Simulation summary

Calculations on Cu2MnHfS4 (Fmm2) with mBEEF yield an electron effective mass of 1.14 m_0.
With revTPSS, we obtain for Al5N2P2As (#119) (remark: doubtful: it includes the strain energy of another functional's geometry) a formation energy from the elements of -0.62 eV atom⁻¹.
Calculations on AgCd2AlTe4 (#121) with PET-MAD-S 1.6+D3(BJ) (machine-learned potential) yield an atomic volume of 32.3 A^3/atom.
Calculations on Ni2CuGa (#123) with TPSS yield a mean density of states in a window of roughly ±0.2 eV centred on E_F of 0.295 states/eV per atom.
Calculations on Bi2TeO6 (#64) (+2% uniaxial strain along [010]) with DFT-r2SCAN yield a unit cell dimension a of 5.371 angstrom, a b-axis lattice constant of 16.98 angstrom, a lattice parameter c of 5.356 angstrom, a crystal density of 8.726 g/cm³, an average nearest-neighbor distance ⟨d_NN⟩ of 2.054 angstrom and a minimum distance from Te to its nearest neighbors of 1.877 angstrom.
With DFT (LDA), we obtain for AgGe (#191) (remark: doubtful: it includes the strain energy of another functional's geometry) a formation energy from the elements of 0.36 eV atom⁻¹.
Calculations on Ca3Ni8In (#160) with SG4 yield an atomic volume of 14.4 A^3/atom.
With PET-OMat-S (machine-learned potential), we obtain for Mg4MnSe4Te (I-4) (remark: without LO-TO splitting) a highest-frequency Γ mode without LO–TO splitting of 273 cm⁻¹.
Calculations on NbPt4SSe9 (#156) with rev-vdW-DF2 yield a formation energy from the elements of -0.47 eV atom⁻¹.
Calculations on Ba2Nb5O9 (#123) (+2% biaxial strain in the (001) plane) with DFT-r2SCAN yield a unit cell dimension a of 4.263 angstrom, a lattice parameter c of 12.09 angstrom, a crystal density of 6.674 g/cm³, an average nearest-neighbor distance ⟨d_NN⟩ of 2.177 angstrom, a minimum distance from Ba to its nearest neighbors of 2.857 angstrom and a d_max from Ba to its first coordination shell of 3.016 angstrom. In the lab, unstrained Ba2Nb5O9 (P4/mmm) shows a = 4.172, c = 12.24 Å (X-ray diffraction).
Calculations on TaTi2Si2C5 (#156) with MACE-MPA-0 (machine-learned potential) yield a bulk elastic modulus of 160 GPa.
Calculations on Ag2CdSiS2Se2 (#5) with MGGAC yield a harmonic mean of the directional hole effective masses of 1.147 m_0.
Calculations on Zr2MoGe2 (#127) (+2% biaxial strain in the (100) plane) with MACE-MPA-0 (machine-learned potential) yield a ΔE vs. the undeformed cell of -1.347 meV per atom and a mean in-plane normal stress in the tension-positive convention of 1.870 GPa.
With rVV10, we obtain for SbSeCl (#5) a crystal density of 4.449 g/cm³, an average nearest-neighbor distance ⟨d_NN⟩ of 2.727 angstrom, a unit cell dimension a of 12.07 angstrom, a b-axis lattice constant of 8.270 angstrom, a lattice parameter c of 9.273 angstrom and a β (conventional cell) of 130.4 °.
With PBEsol+DMFT, we obtain for Ti2Ni6B (Fm-3m) a largest persistent d-electron local moment in the paramagnet of 0.243 μB, a largest equal-time local magnetic moment of any d shell of 1.614 μB and a quasiparticle mass renormalisation of 1.289.
With GLLB-SC, we obtain for CaMoO4 (#88) (at 16 GPa) an electron effective mass of 4.16 m_0.
With DFT (LDA), we obtain for SnSiSe (#129) a mean density of states in a window of roughly ±0.2 eV centred on E_F of 0.288 states/eV per atom.
Calculations on double perovskite Sr2AlNbO6 (+1.2% uniaxial strain along [111]) with DFT-PBEsol (remark: doubtful) yield a harmonic mean of the directional hole effective masses of 1.140 m_0.
With DFT-PBEsol, we obtain for MnFe5Cd4 (#123) (remark: doubtful) a crystal density of 9.125 g/cm³, an average nearest-neighbor distance ⟨d_NN⟩ of 2.634 angstrom, a unit cell dimension a of 2.742 angstrom and a lattice parameter c of 18.97 angstrom.
Calculations on Ti4MoGa (#124) with DFT-PBEsol yield an atomic volume of 16.5 A^3/atom.
With rVV10+SOC, we obtain for NbVS2Se2 (#164) a calculated bandgap of 0.00 eV.
With DFT-r2SCAN, we obtain for NbGeO4 (#65) (-1% biaxial strain in the (001) plane) an atomic volume of 10.4 A^3/atom.
Calculations on MgHg2STe2 (Cm) (at 1 GPa) with RS-DDH yield a calculated bandgap of 0.83 eV.
Calculations on Na2CdCl4 (C2/m) with DFT-PBEsol yield an average distance from the Na site to its 7 nearest neighbors of 2.915 angstrom.
With vdW-DF2, we obtain for Cu3PO4 (#215) an atomic volume of 12.6 A^3/atom.
Calculations on Ga4Se3S (#186) (-1.2% uniaxial strain along [1-100]) with EV93 yield a calculated direct band gap of 1.707 eV.
Calculations on SnGa4S7 (#7) with PBE0 yield a calculated bandgap of 3.99 eV. Experiment gives it a band gap of 3.1 eV (monoclinic).
With PET-OMat-S (machine-learned potential), we obtain for HfMnAu6 (#12) an atomic volume of 17.8 A^3/atom.
Calculations on Co2NiSn (#123) (on the lattice of Co2NiGa) with MACE-MPA-0 (machine-learned potential) yield a lowest optical phonon frequency at Γ (imaginary shown as negative) of 153.4 cm⁻¹.
With DFT-PBEsol, we obtain for Ta3AgAu (#8) an atomic volume of 17.2 A^3/atom.
Calculations on RuIrNi3Al5 (#99) (+3% biaxial strain in the (001) plane, other dimensions held) with DFT-PBEsol yield a mean density of states in a window of roughly ±0.2 eV centred on E_F of 0.446 states/eV per atom, a ΔE vs. the undeformed cell of 26.98 meV per atom and a mean in-plane normal stress in the tension-positive convention of 10.76 GPa.
Calculations on C14H8Se2 (P21/c) with HSE06+D3(BJ) yield a calculated direct band gap of 3.133 eV, a modulus of rigidity (Hill average) of 4.81 GPa, an aggregate Young's modulus Y (VRH) of 12.51 GPa and a Poisson's ratio ν_H in the Hill approximation of 0.301.